Calculations on Pd substituting for Hf (Pd_Hf) in monoclinic HfO2 [P2_1/c] (spin-polarized, total moment 1 μB at charge state -1 and 0 μB at charge state -2, not the lowest-energy structure but a metastable one at charge state -1) with DFT-HSE06 yield a trap level Et − Ev (-2/-1) of 1.98 eV and a trap depth Ec − Et (-2/-1) of 3.74 eV.